* Dy2O3 (Ia-3), Pd on Dy's site, on the 8a site with 6 O neighbours at a mean 2.28 Å, in the growth that favours it most, with chemical potentials relative to the elements of -0.15 eV for Pd and -7.83 eV for Dy: r²SCAN with HSE06 band edges (remark: the guest's 4f shell is frozen; not checked against measurements) formation energy at the VBM for charge state +1 -0.76 eV, formation energy at the VBM for charge state 0 1.63 eV, formation energy at the VBM for charge state -1 4.30 eV, formation energy at the VBM for charge state -2 8.26 eV, formation energy at the VBM for charge state -3 12.32 eV, formation energy with the Fermi level at midgap 1.58 eV
* MgZnO2 (Pmc21), B on O's site, an ordered alloy, on the 2a site with 2 Mg + 2 Zn neighbours at a mean 1.98 Å, in the growth that favours it most, with chemical potentials relative to the elements of -2.01 eV for B and -3.28 eV for O: r²SCAN with HSE06 band edges (remark: the host itself is unstable; the chemical potentials are unsure; an unsure finite-size correction; not checked against measurements) formation energy at the VBM for charge state +4 -3.30 eV, formation energy at the VBM for charge state +3 -2.33 eV, formation energy with the Fermi level at midgap 3.47 eV
* tetragonal ordered In₀.₅Al₀.₅P (P4̄m2, no. 115), Pd interstitial (Pdᵢ), under the most favourable growth conditions for the dopant, Δμ_Pd = -0.79 eV relative to the elemental phase: r²SCAN with HSE06 band edges (remark: a lower state may be missing; not converged with the cell's size; the defect may not keep this charge in a larger cell; not checked against measurements) formation energy at the VBM for charge state +2 1.47 eV
* magnesium aluminium oxide spinel, Li-for-Al substitution (LiAl), growth conditions chosen to minimise the dopant's formation energy, chemical potentials of -2.9 eV (Li) and -6.77 eV (Al) referenced to the elements: r²SCAN with HSE06 band edges + a polaron self-interaction correction (remark: not checked against measurements) formation energy at the VBM for charge state -1 5.10 eV